Calculated properties

BaAl5 (P6/mmm, hexagonal) by DFT (r2SCAN) -> phonon-limited in-plane resistivity ρab at 300 K 16.26 uOhm cm, phonon-limited resistivity along the c axis at 300 K 98.45 uOhm cm, λ 0.913, electronic mean free path at T = 300 K 6.220 nm
CsMgSb (P4/nmm, tetragonal) by DFT-PBEsol -> softest optical mode frequency at q = 0 (negative if unstable) 52.22 cm⁻¹
SrGaB2S3O3 (P1) by DFT (r2SCAN) -> volume 15.4 Å³/atom
In4BAs2PSb2 (Cm), -2.4% biaxial strain in the (001) plane by MACE-MPA-0 (machine-learned potential) -> volume 27.1 Å³/atom
K5AuI4 (C2/m, monoclinic) by DFT (r2SCAN) -> volume 43.2 Å³/atom
TaWSiC3 (P3m1, trigonal) by DFT (LDA) (remark: doubtful: it includes the strain energy of another functional's geometry) -> ΔEf 0.23 eV per atom
Mn3NiAs (P-4m2, tetragonal), in the unit cell of Mn3PtAs by PBEsol+DMFT -> largest paramagnetic-state d-shell local moment at long times 3.413 μ_B, instantaneous d-shell moment (maximum over sites) 3.607 μ_B
BiSbS3 (Pmn21, orthorhombic) by r2SCAN+D4 -> ΔEf -0.44 eV per atom
TlScCdF6 (P312, trigonal), in the unit cell of CsScCdF6 by mBEEF -> computed bandgap energy 5.30 eV
W6PtAl (Pm-3), on the lattice of Nb6PtAl by hybrid DFT (HSE06) -> computed bandgap energy 0.00 eV
TaAgPtZn (I-4m2, tetragonal) by hybrid DFT (HSE06) (remark: doubtful: it relaxed to a cell whose proportions differ from the given one's by over 8%) -> N(E) within ~0.2 eV of EF 0.221 states/eV per atom, mean carrier speed at the Fermi energy 3.714 10⁵ m/s, G_Hill 30.85 GPa, E_VRH 87.76 GPa, elastic stiffness constant C11 274.4 GPa, elastic stiffness constant C12 105.6 GPa
ScGe2SbTe5 (Cm, monoclinic) by DFT-PBEsol (remark: doubtful) -> average high-frequency dielectric constant 41.02, n∞ (orientational average) 6.404
FrYSe2 (R-3m, rhombohedral) by hybrid DFT (HSE06) -> softest optical mode frequency at q = 0 (negative if unstable) 46.39 cm⁻¹
SbSe2 (C2/m, monoclinic) by HSE06+D3(BJ) -> volume 26.2 Å³/atom
TiNbSn2As2 (P4mm, tetragonal) by SevenNet-0 (machine-learned potential) -> ΔEf -0.22 eV per atom
Cs3KAu2As2 (Pm, monoclinic) by optB88-vdW -> volume 35.9 Å³/atom